Simulation summary

| Formula | Method | Remark | Result |
|---|---|---|---|
| isolated Ca atom on free-standing Stone-Wales-defected graphene | HSE06+rVV10 on r2SCAN+rVV10 geometries | not checked against measurements | ΔE‡ for passage through the sheet, relative to the landing site 8.63 eV |
| individual In atom on a free-standing 1H-TaS2 membrane with a single-atom Ta vacancy | RPBE on rev-vdW-DF2 geometries | not checked against measurements; a trap on the path costs more to leave; the highest hop lies on one face, not in the crossing | ΔE‡ for passage through the sheet, relative to the landing site 0.11 eV |
| one nickel atom on an unsupported 1H-WS2 monolayer with two neighbouring sulfur vacancies on the upper side | rev-vdW-DF2 on r2SCAN+rVV10 geometries | not checked against measurements | activation energy for passing through the sheet from above, starting from the landing site 3.78 eV; Ea for penetration of the sheet from below, from the landing site 2.58 eV |
| one Pt atom on free-standing monolayer h-BN with a four-atom hole (one N and its three neighbours) whose 6 rim atoms are replaced by O | r2SCAN+rVV10 | not checked against measurements | ΔE‡ for passage through the sheet, relative to the landing site 0.66 eV |
| one palladium atom on an unsupported 1T-phase SnS2 monolayer with one sulfur vacancy on the upper side | RPBE on r2SCAN+rVV10 geometries | not checked against measurements; from below, a trap on the path costs more to leave | activation energy for passing through the sheet from above, starting from the landing site 1.51 eV; Ea for penetration of the sheet from below, from the landing site 1.38 eV |
| lone titanium adatom on suspended monolayer 1H-MoS2 with one oxygen dopant replacing an S atom of the upper face | r2SCAN+rVV10 | not checked against measurements; assumes that the spin changes freely | activation energy for passing through the sheet from above, starting from the landing site 2.68 eV; Ea for penetration of the sheet from below, from the landing site 1.76 eV |
| Y (single atom) / free-standing pristine 1L 1T-PtS2 | RPBE on r2SCAN+rVV10 geometries | not checked against measurements; a trap on the path costs more to leave | ΔE‡ for passage through the sheet, relative to the landing site 1.05 eV |
| one Sb atom on free-standing pristine graphene | HSE06+rVV10 on r2SCAN+rVV10 geometries | not checked against measurements; assumes that the spin changes freely | ΔE‡ for passage through the sheet, relative to the landing site 11.94 eV |
| one Ni atom on a free-standing trigonal-prismatic (1H) NbS2 monolayer missing one S atom from its upper face | rev-vdW-DF2 | not checked against measurements; a trap on the path costs more to leave | activation energy for passing through the sheet from above, starting from the landing site 1.45 eV; Ea for penetration of the sheet from below, from the landing site 2.02 eV |
| Cr adatom on a free-standing 1T-ZrS2 monolayer with a nearest-neighbour S divacancy across the layer, one vacancy in the top and one in the bottom face | HSE06+rVV10 on r2SCAN+rVV10 geometries | not checked against measurements; the empty opening is metastable | ΔE‡ for passage through the sheet, relative to the landing site 1.39 eV |
| single Au atom on a freestanding h-BN monolayer with a tetravacancy made by removing one nitrogen atom and its three nearest neighbours | r2SCAN+rVV10 | not checked against measurements; the atom falls into the opening, which then holds it; a hop in from further out wasn't calculated; leaving the opening costs more | ΔE‡ for passage through the sheet, relative to the landing site 0.00 eV |
| one In atom on free-standing monolayer 1H-MoTe2 with O in place of one Te of the upper face | RPBE on r2SCAN+rVV10 geometries | not checked against measurements | activation energy for passing through the sheet from above, starting from the landing site 3.40 eV; Ea for penetration of the sheet from below, from the landing site 3.09 eV |